Simulation summary

Compound; System; Method; Length of the Si–P bond to the leaving group [angstrom]; Magnitude of the imaginary frequency ν‡ [cm⁻¹]
second transition state in the aqueous oxidation of the Si-P bond of SiH2(OH)-PH2 (a cluster model of phosphorus-doped silicon) by H2O2 with HF; "3 further explicit waters, etchant at 1 mol/L, its parts already together, multistep oxidation; at this point: P-O forms, Si-P breaks, O-O breaks and 3 H transfers"; B3LYP-D4/C-PCM; 2.396; 425